Calculated properties

Within r²SCAN+rVV10, the reaction MoCl5 → MoCl4* + Cl* on clean Rh(111) surface (surface cell area 0.99 nm²) (remark: not checked against measurements; r2SCAN+rVV10's magnetism here may be an artefact) is found to have a ΔE, separated reactants → adsorbed products, annealed surface of -5.43 eV.